| Crystal | Space group | Case | Method | Remark | Result |
|---|---|---|---|---|---|
| GeSi$_{3}$ | P$\bar{4}$m2 | interstitial Zn atom, atomically ordered alloy | DD-RSH-CAM | - | nearest-neighbor Zn-Si distance (charge state +2) 2.50 Å; nearest-neighbor Zn-Si distance (charge state +1) 2.47 Å; nearest-neighbor Zn-Si distance (charge state 0) 2.46 Å |
| beta-MoSi$_{2}$ | P6$_{2}$22 | interstitial Zn atom | DD-RSH-CAM | this charge state isn't settled | nearest-neighbor Zn-Si distance (charge state +2) 2.15 Å; nearest-neighbor Zn-Si distance (charge state -2) 2.24 Å |